Calculated properties

Compound & Symmetry & System & Method & Remark & Result \\
\hline
CSi & P63mc & 4H polytype, in shear on (10-10) along [0001], other stresses relaxed & DFT (r2SCAN) & - & strain perpendicular to the slip plane at a shear strain of 21% -1.3 %; strain perpendicular to the slip plane at a shear strain of 24.5% -1.7 %; strain perpendicular to the slip plane at a shear strain of 28% -2.0 %; strain perpendicular to the slip plane at a shear strain of 29.8% -2.0 % \\
NiAl & Pm-3m & in shear on (123) along [11-1], other stresses relaxed & DFT (r2SCAN) & - & strain perpendicular to the slip plane at a shear strain of 1.4% -0.2 %; strain perpendicular to the slip plane at a shear strain of 3.5% -0.5 %; strain perpendicular to the slip plane at a shear strain of 7% -0.8 %; strain perpendicular to the slip plane at a shear strain of 10.5% -0.9 %; strain perpendicular to the slip plane at a shear strain of 14% -0.8 %; strain perpendicular to the slip plane at a shear strain of 17.5% -0.6 % \\
HfO2 & P21/c & baddeleyite structure, axes a < b < c, β = 100°, in shear on (101) along [010], other stresses relaxed & DFT (r2SCAN) & - & strain perpendicular to the slip plane at a shear strain of 16.5% 2.7 %; strain perpendicular to the slip plane at a shear strain of 17.5% 3.5 % \\
BaO3Ti & P4mm & tetragonal perovskite structure, in shear on (010) along [100], other stresses relaxed & DFT (r2SCAN) & in r2SCAN the structure is unstable, or nearly so, even before it's strained & strain perpendicular to the slip plane at a shear strain of 21% 4.5 %; strain perpendicular to the slip plane at a shear strain of 22.8% 5.2 % \\
Si & Fd-3m & periodically ordered alloy containing 1 B_Si per 16 Si lattice sites, neutral Si15B cell of symmetry F-43m, in shear on (111) along [11-2], other stresses relaxed & DFT (r2SCAN) & - & strain perpendicular to the slip plane at a shear strain of 21% -0.2 %; strain perpendicular to the slip plane at a shear strain of 24.5% -0.2 %; strain perpendicular to the slip plane at a shear strain of 28% -0.4 %; strain perpendicular to the slip plane at a shear strain of 31.5% -0.5 %; strain perpendicular to the slip plane at a shear strain of 35% -0.7 %; strain perpendicular to the slip plane at a shear strain of 38.5% -1.0 % \\
TaN & Fm-3m & in shear on (001) along [110], other stresses relaxed & DFT (r2SCAN) & in r2SCAN the structure is unstable, or nearly so, even before it's strained & strain perpendicular to the slip plane at a shear strain of 35% 1.5 %; strain perpendicular to the slip plane at a shear strain of 38.5% 2.3 %; strain perpendicular to the slip plane at a shear strain of 40.2% 3.0 %; strain perpendicular to the slip plane at a shear strain of 42% 4.0 %; strain perpendicular to the slip plane at a shear strain of 42.9% 4.7 %; strain perpendicular to the slip plane at a shear strain of 43.8% 6.1 % \\
Mo & Im-3m & in shear on (112) along [-1-11], other stresses relaxed & DFT (r2SCAN) & - & strain perpendicular to the slip plane at a shear strain of 1.4% -0.1 %; strain perpendicular to the slip plane at a shear strain of 3.5% -0.3 %; strain perpendicular to the slip plane at a shear strain of 7% -0.4 %; strain perpendicular to the slip plane at a shear strain of 10.5% -0.2 %; strain perpendicular to the slip plane at a shear strain of 14% 0.0 %; strain perpendicular to the slip plane at a shear strain of 17.5% 0.4 % \\
Al & Fm-3m & in shear on (001) along [100], other stresses relaxed & DFT (r2SCAN) & past the first instability in r2SCAN & strain perpendicular to the slip plane at a shear strain of 17.5% 3.7 %; strain perpendicular to the slip plane at a shear strain of 19.2% 4.5 %; strain perpendicular to the slip plane at a shear strain of 21% 5.2 % \\
C & Fd-3m & under a constant hydrostatic tension of 2 GPa, in shear on (111) along [11-2], other stresses relaxed, stress and strain counted from the hydrostatic state & DFT (r2SCAN) & - & strain perpendicular to the slip plane at a shear strain of 1.4% 0.0 %; strain perpendicular to the slip plane at a shear strain of 3.5% 0.1 %; strain perpendicular to the slip plane at a shear strain of 7% 0.2 %; strain perpendicular to the slip plane at a shear strain of 10.5% 0.5 %; strain perpendicular to the slip plane at a shear strain of 14% 0.8 %; strain perpendicular to the slip plane at a shear strain of 17.5% 1.1 % \\
Ga2O3 & C2/m & β-gallia-type structure, axes b < c < a, β = 104°, in shear on (100) along [011], other stresses relaxed & DFT (r2SCAN) & - & strain perpendicular to the slip plane at a shear strain of 1.4% 0.1 %; strain perpendicular to the slip plane at a shear strain of 3.5% 0.3 %; strain perpendicular to the slip plane at a shear strain of 7% 0.8 %; strain perpendicular to the slip plane at a shear strain of 10.5% 1.4 %; strain perpendicular to the slip plane at a shear strain of 14% 2.3 %; strain perpendicular to the slip plane at a shear strain of 17.5% 3.4 % \\
AlN & P63mc & wurtzite structure, in shear on (11-20) along [0001], other stresses relaxed & DFT (r2SCAN) & - & strain perpendicular to the slip plane at a shear strain of 21% -2.7 %; strain perpendicular to the slip plane at a shear strain of 24.5% -3.8 % \\
Cu & Fm-3m & in biaxial tension in (100), equal strains in the plane, free along its normal & DFT (r2SCAN) & - & ε⊥ at biaxial strain ε∥ = 0.8% -1.1 %; ε⊥ at biaxial strain ε∥ = 2% -3.0 %; ε⊥ at biaxial strain ε∥ = 4% -6.1 %; ε⊥ at biaxial strain ε∥ = 5% -7.7 %; ε⊥ at biaxial strain ε∥ = 6% -9.4 %; ε⊥ at biaxial strain ε∥ = 8% -13.0 % \\
LiNbO3 & R3c & LiNbO3-type structure, in shear on (0001) along [2-1-10], other stresses relaxed & DFT (r2SCAN) & - & strain perpendicular to the slip plane at a shear strain of 14.8% 1.9 %; strain perpendicular to the slip plane at a shear strain of 15.8% 2.2 %; strain perpendicular to the slip plane at a shear strain of 17.5% 2.7 % \\
O2Si & P3121 & α-quartz structure, in biaxial tension in (11-20), equal strains in the plane, free along its normal & DFT (r2SCAN) & - & ε⊥ at biaxial strain ε∥ = 0.8% -0.2 %; ε⊥ at biaxial strain ε∥ = 2% -0.3 %; ε⊥ at biaxial strain ε∥ = 4% -0.1 %; ε⊥ at biaxial strain ε∥ = 4.5% 0.0 %; ε⊥ at biaxial strain ε∥ = 5% 0.2 %; ε⊥ at biaxial strain ε∥ = 6% -0.5 % \\
MgO & Fm-3m & in shear on (001) along [110], other stresses relaxed & DFT (r2SCAN) & - & strain perpendicular to the slip plane at a shear strain of 1.4% 0.0 %; strain perpendicular to the slip plane at a shear strain of 3.5% 0.1 %; strain perpendicular to the slip plane at a shear strain of 7% 0.4 %; strain perpendicular to the slip plane at a shear strain of 10.5% 0.9 %; strain perpendicular to the slip plane at a shear strain of 14% 1.7 %; strain perpendicular to the slip plane at a shear strain of 17.5% 2.8 % \\
BN & F-43m & in shear on (111) along [11-2], other stresses relaxed & DFT (r2SCAN) & - & strain perpendicular to the slip plane at a shear strain of 1.4% 0.0 %; strain perpendicular to the slip plane at a shear strain of 3.5% 0.0 %; strain perpendicular to the slip plane at a shear strain of 7% 0.2 %; strain perpendicular to the slip plane at a shear strain of 10.5% 0.3 %; strain perpendicular to the slip plane at a shear strain of 14% 0.5 %; strain perpendicular to the slip plane at a shear strain of 17.5% 0.8 % \\